r2SCAN+rVV10 run on Pb4SnS4Se [I4mm] (remark: doubtful: it includes the strain energy of another functional's geometry) finished: E_form = -0.7 eV atom⁻¹
DFT-PBEsol run on MgCo2S4 [#227] finished: E_form = -0.7 eV atom⁻¹
AM05 run on Fe2Ni2AuCu [Pm] (remark: doubtful: it includes the strain energy of another functional's geometry) finished: E_form = 0.1 eV atom⁻¹
DFT-PBEsol run on ScInGaN3 [Cm] finished: E_form = -0.6 eV atom⁻¹
DFT-PBEsol run on Pb2CGe [#160] (remark: doubtful: it includes the strain energy of another functional's geometry) finished: E_form = 1.0 eV atom⁻¹
DFT-PBEsol run on Y4P2S3 [#187] finished: E_form = -1.6 eV atom⁻¹
DFT-PBE run on Sr3CaSc2Ru2O12 [R3] finished: E_form = -2.5 eV atom⁻¹
MACE-MPA-0+D3(BJ) (machine-learned potential) run on Bi4Sb2Te9 [C2/m] finished: E_form = -0.2 eV atom⁻¹
DFT-PBEsol run on RbKLa2Mg4O8 [#139] finished: E_form = -2.5 eV atom⁻¹
DFT-PBEsol run on Rb2Pt3S4 [#69] finished: E_form = -0.7 eV atom⁻¹
DFT-PBE run on ordered Si0.5Ge0.5 [#166] finished: E_form = 0.0 eV atom⁻¹
DFT-PBEsol run on Ga3AlP2As2 [#8] finished: E_form = -0.4 eV atom⁻¹
DFT-PBEsol run on Rb2PtI6 [#225] finished: E_form = -1.0 eV atom⁻¹
vdW-DF-C09 run on GeBi2Te4 [#160], freestanding sheet, layer count 1 (remark: doubtful: it includes the strain energy of another functional's geometry) finished: E_form = -0.1 eV atom⁻¹
DFT-PBEsol run on GaAlP2 [R3m] (remark: doubtful: it includes the strain energy of another functional's geometry) finished: E_form = -0.5 eV atom⁻¹
DFT-PBEsol run on W4Re3 [I4mm] (remark: doubtful: it includes the strain energy of another functional's geometry) finished: E_form = 0.1 eV atom⁻¹